Calculated properties

Within r²SCAN+U, Co2TeO3 (C2/c) is found to have an electron DOS mass mde of 2.2 m0, a CB effective density of states at 300 K of 8.1e+19 cm⁻³, a gap to the next-higher conduction band in the same spin channel of 0.00 eV, an effective mass of holes of 1.1 m0, a hole DOS mass mdh of 3.7 m0 and an effective valence band density of states (300 K) of 1.8e+20 cm⁻³.
BaAg₂Te₂ (P1̄, #2) was studied in r²SCAN+rVV10, where its electron DOS mass mde equals 0.21 m0, its CB effective density of states at 300 K equals 2.4e+18 cm⁻³, its energy separation between the two lowest conduction bands equals 0.10 eV, its effective mass of holes equals 0.71 m0, its hole DOS mass mdh equals 1.6 m0 and its effective valence band density of states (300 K) equals 4.9e+19 cm⁻³.
Within r²SCAN, ordered Rb₀.₇₅Na₀.₂₅Pb (Cmcm, #63) is found to have an electron DOS mass mde of 0.45 m0, a CB effective density of states at 300 K of 7.6e+18 cm⁻³, an energy separation between the two lowest conduction bands of 0.00 eV, an effective mass of holes of 0.25 m0, a hole DOS mass mdh of 1.5 m0 and an effective valence band density of states (300 K) of 4.5e+19 cm⁻³.
CaV2(P2O7)2 (P-1) was studied in r²SCAN+U, where its electron DOS mass mde equals 16 m0, its CB effective density of states at 300 K equals 1.6e+21 cm⁻³, its gap to the next-higher conduction band in the same spin channel equals 0.22 eV, its energy separation to the opposite-spin conduction band minimum equals 1.29 eV, its effective mass of holes equals 13 m0 and its hole DOS mass mdh equals 6.3 m0.
Within r²SCAN+rVV10, Na₂Li₂TiSe₄ (I4̄2m, #121) is found to have an electron DOS mass mde of 3.8 m0, a CB effective density of states at 300 K of 1.9e+20 cm⁻³, an energy separation between the two lowest conduction bands of 0.01 eV, an effective mass of holes of 2.7 m0, a hole DOS mass mdh of 9.2 m0 and an effective valence band density of states (300 K) of 7e+20 cm⁻³.
Within r²SCAN, Bi₆O₇Cl₃F (Pnma, #62) is found to have an electron DOS mass mde of 1.4 m0, a CB effective density of states at 300 K of 4.2e+19 cm⁻³, an energy separation between the two lowest conduction bands of 0.00 eV, an effective mass of holes of 3.4 m0, a hole DOS mass mdh of 4.6 m0 and an effective valence band density of states (300 K) of 2.4e+20 cm⁻³.
RhGeS (P21) was studied in r²SCAN, where its electron DOS mass mde equals 2.5 m0, its CB effective density of states at 300 K equals 9.9e+19 cm⁻³, its energy separation between the two lowest conduction bands equals 0.26 eV, its effective mass of holes equals 0.59 m0, its hole DOS mass mdh equals 1.3 m0 and its effective valence band density of states (300 K) equals 3.6e+19 cm⁻³.
C₂₆H₂₀N₂O₈ (P1̄, #2) was studied in r²SCAN+rVV10, where its electron DOS mass mde equals 3.6 m0, its CB effective density of states at 300 K equals 1.7e+20 cm⁻³, its energy separation between the two lowest conduction bands equals 1.00 eV, its effective mass of holes equals 3.5 m0, its hole DOS mass mdh equals 6.3 m0 and its effective valence band density of states (300 K) equals 4e+20 cm⁻³.
BaCa₂PuCl₈ (P2/m, #10) was studied in r²SCAN+rVV10, where its electron DOS mass mde equals 0.51 m0, its CB effective density of states at 300 K equals 9.1e+18 cm⁻³, its gap to the next-higher conduction band in the same spin channel equals 0.17 eV, its energy separation to the opposite-spin conduction band minimum equals 0.25 eV, its effective mass of holes equals 22 m0 and its hole DOS mass mdh equals 13 m0.
Be₄H₇F (Pmn2₁, #31) was studied in r²SCAN, where its electron DOS mass mde equals 2.4 m0, its CB effective density of states at 300 K equals 9.1e+19 cm⁻³, its energy separation between the two lowest conduction bands equals 0.00 eV, its effective mass of holes equals 2.6 m0, its hole DOS mass mdh equals 4.5 m0 and its effective valence band density of states (300 K) equals 2.4e+20 cm⁻³.
Within r²SCAN, CsLaW₂O₈ (cesium lanthanum double tungstate) (C2/c, #15) is found to have an electron DOS mass mde of 5.9 m0, a CB effective density of states at 300 K of 3.6e+20 cm⁻³, an energy separation between the two lowest conduction bands of 0.05 eV, an effective mass of holes of 3.5 m0, a hole DOS mass mdh of 4.4 m0 and an effective valence band density of states (300 K) of 2.3e+20 cm⁻³.
C₂₀H₁₄F₂O₃ (P1̄, #2) was studied in r²SCAN+rVV10, where its electron DOS mass mde equals 14 m0, its CB effective density of states at 300 K equals 1.3e+21 cm⁻³, its energy separation between the two lowest conduction bands equals 0.14 eV, its effective mass of holes equals 21 m0, its hole DOS mass mdh equals 10 m0 and its effective valence band density of states (300 K) equals 8.3e+20 cm⁻³.
Within r²SCAN, Na₄SbO₅ (I4, #79) is found to have an electron DOS mass mde of 1.9 m0, a CB effective density of states at 300 K of 6.8e+19 cm⁻³, a gap to the next-higher conduction band in the same spin channel of 3.11 eV, an energy separation to the opposite-spin conduction band minimum of 2.98 eV, an effective mass of holes of 3.9 m0 and a hole DOS mass mdh of 4.0 m0.
Within r²SCAN+U, Mn(PO₄)F (P2₁/c, #14) is found to have an electron DOS mass mde of 2.3 m0, a CB effective density of states at 300 K of 8.8e+19 cm⁻³, a gap to the next-higher conduction band in the same spin channel of 0.00 eV, an energy separation to the opposite-spin conduction band minimum of 1.47 eV, an effective mass of holes of 8.7 m0 and a hole DOS mass mdh of 7.6 m0.
Within r²SCAN+rVV10, Bi₂TeSe₂ (Immm, #71) is found to have an electron DOS mass mde of 0.59 m0, a CB effective density of states at 300 K of 1.1e+19 cm⁻³, an energy separation between the two lowest conduction bands of 0.15 eV, an effective mass of holes of 0.28 m0, a hole DOS mass mdh of 0.45 m0 and an effective valence band density of states (300 K) of 7.5e+18 cm⁻³.
CrP3O9 (Cc) was studied in r²SCAN+U, where its electron DOS mass mde equals 8.1 m0, its CB effective density of states at 300 K equals 5.8e+20 cm⁻³, its gap to the next-higher conduction band in the same spin channel equals 0.00 eV, its energy separation to the opposite-spin conduction band minimum equals 0.85 eV, its effective mass of holes equals 5.9 m0 and its hole DOS mass mdh equals 4.3 m0.
Tl₂CeAs₂O₆ (C2/m, #12) was studied in r²SCAN+rVV10, where its electron DOS mass mde equals 45 m0, its CB effective density of states at 300 K equals 7.5e+21 cm⁻³, its energy separation between the two lowest conduction bands equals 0.14 eV, its effective mass of holes equals 0.94 m0, its intralayer hole effective mass equals 1.5 m0 and its hole DOS mass mdh equals 1.2 m0.
Within r²SCAN+U+rVV10, KBa₂MnCl₈ (P1̄, #2) is found to have an electron DOS mass mde of 7.6 m0, a CB effective density of states at 300 K of 5.3e+20 cm⁻³, a gap to the next-higher conduction band in the same spin channel of 4.40 eV, an energy separation to the opposite-spin conduction band minimum of 2.42 eV, an effective mass of holes of 3.4 m0 and a hole DOS mass mdh of 3.2 m0.
Within r²SCAN, Ta₄Ni₅Sn₅ (I4̄, #82) is found to have an electron DOS mass mde of 1.6 m0, a CB effective density of states at 300 K of 4.9e+19 cm⁻³, an energy separation between the two lowest conduction bands of 0.10 eV, an effective mass of holes of 1.7 m0, a hole DOS mass mdh of 4.2 m0 and an effective valence band density of states (300 K) of 2.1e+20 cm⁻³.
WP₄O₁₂ (C2/c, #15) was studied in r²SCAN+U, where its electron DOS mass mde equals 13 m0, its CB effective density of states at 300 K equals 1.1e+21 cm⁻³, its gap to the next-higher conduction band in the same spin channel equals 0.98 eV, its effective mass of holes equals 27 m0, its hole DOS mass mdh equals 22 m0 and its effective valence band density of states (300 K) equals 2.6e+21 cm⁻³.
C16H14N4O6 (C2/c) was studied in r²SCAN+rVV10, where its electron DOS mass mde equals 4.0 m0, its CB effective density of states at 300 K equals 2e+20 cm⁻³, its energy separation between the two lowest conduction bands equals 0.00 eV, its effective mass of holes equals 17 m0, its hole DOS mass mdh equals 17 m0 and its effective valence band density of states (300 K) equals 1.7e+21 cm⁻³.
Within r²SCAN, K2BeO2 (P21/c) is found to have an electron DOS mass mde of 0.48 m0, a CB effective density of states at 300 K of 8.2e+18 cm⁻³, an energy separation between the two lowest conduction bands of 2.05 eV, an effective mass of holes of 6.1 m0, a hole DOS mass mdh of 22 m0 and an effective valence band density of states (300 K) of 2.5e+21 cm⁻³.
Fr2NaTlI6 (Fm-3m) was studied in r²SCAN+rVV10, where its electron DOS mass mde equals 0.17 m0, its CB effective density of states at 300 K equals 1.7e+18 cm⁻³, its energy separation between the two lowest conduction bands equals 4.13 eV, its effective mass of holes equals 1.4 m0, its hole DOS mass mdh equals 5.4 m0 and its effective valence band density of states (300 K) equals 3.2e+20 cm⁻³.
Ba₂CuMn(P₂O₇)₂ (P1, #1) was studied in r²SCAN+U, where its electron DOS mass mde equals 17 m0, its CB effective density of states at 300 K equals 1.7e+21 cm⁻³, its gap to the next-higher conduction band in the same spin channel equals 3.55 eV, its hole DOS mass mdh equals 19 m0, its effective valence band density of states (300 K) equals 2e+21 cm⁻³ and its VB1–VB2 splitting in the spin channel of the VBM equals 0.92 eV.
CsKZnCl₄ (P2₁/m, #11) was studied in r²SCAN+rVV10, where its electron DOS mass mde equals 0.43 m0, its CB effective density of states at 300 K equals 7.2e+18 cm⁻³, its energy separation between the two lowest conduction bands equals 1.03 eV, its effective mass of holes equals 1.5 m0, its hole DOS mass mdh equals 2.8 m0 and its effective valence band density of states (300 K) equals 1.2e+20 cm⁻³.
In2Se3 (I41md) was studied in r²SCAN+rVV10, where its electron DOS mass mde equals 0.23 m0, its CB effective density of states at 300 K equals 2.7e+18 cm⁻³, its energy separation between the two lowest conduction bands equals 0.83 eV, its effective mass of holes equals 1.1 m0, its hole DOS mass mdh equals 2.0 m0 and its effective valence band density of states (300 K) equals 7.4e+19 cm⁻³.
Within r²SCAN, Li₂Y₂PaS₆ (C2/m, #12) is found to have an electron DOS mass mde of 1.1 m0, a CB effective density of states at 300 K of 2.8e+19 cm⁻³, a gap to the next-higher conduction band in the same spin channel of 0.19 eV, an energy separation to the opposite-spin conduction band minimum of 0.11 eV, an effective mass of holes of 36 m0 and a hole DOS mass mdh of 11 m0.
Within r²SCAN, RaCoIO6 (P312) is found to have an electron DOS mass mde of 3.7 m0, a CB effective density of states at 300 K of 1.8e+20 cm⁻³, an energy separation between the two lowest conduction bands of 0.48 eV, an effective mass of holes of 14 m0, a hole DOS mass mdh of 17 m0 and an effective valence band density of states (300 K) of 1.8e+21 cm⁻³.
Na3AsSO3·7H2O (P21) was studied in r²SCAN, where its electron DOS mass mde equals 0.54 m0, its CB effective density of states at 300 K equals 1e+19 cm⁻³, its energy separation between the two lowest conduction bands equals 0.78 eV, its effective mass of holes equals 22 m0, its hole DOS mass mdh equals 15 m0 and its effective valence band density of states (300 K) equals 1.5e+21 cm⁻³.
Within r²SCAN, KNaZnP₂O₇ (P2₁/c, #14) is found to have an electron DOS mass mde of 0.53 m0, a CB effective density of states at 300 K of 9.6e+18 cm⁻³, an energy separation between the two lowest conduction bands of 0.84 eV, an effective mass of holes of 12 m0, a hole DOS mass mdh of 14 m0 and an effective valence band density of states (300 K) of 1.3e+21 cm⁻³.
Within r²SCAN+U+rVV10, Rb₂CaVCl₆ (Fm3̄m, #225) is found to have an electron DOS mass mde of 3.9 m0, a CB effective density of states at 300 K of 2e+20 cm⁻³, a gap to the next-higher conduction band in the same spin channel of 0.01 eV, an effective mass of holes of 5.2 m0, a hole DOS mass mdh of 5.6 m0 and an effective valence band density of states (300 K) of 3.3e+20 cm⁻³.
Within r²SCAN+rVV10, RbP₇ (Pbcm, #57) is found to have an electron DOS mass mde of 2.5 m0, a CB effective density of states at 300 K of 1e+20 cm⁻³, an energy separation between the two lowest conduction bands of 0.00 eV, an effective mass of holes of 0.85 m0, a hole DOS mass mdh of 0.96 m0 and an effective valence band density of states (300 K) of 2.4e+19 cm⁻³.